bilayer of H-WSTe (S-W-Te from the bottom) sliding from AbA BcB to AbA CaC stacking, stacking listed bottom to top, anions in uppercase / r2SCAN+rVV10 (remark: not checked against measurements) / magnitude of the electrostatic potential step across a lone H-WSTe layer on this lattice 1.459 V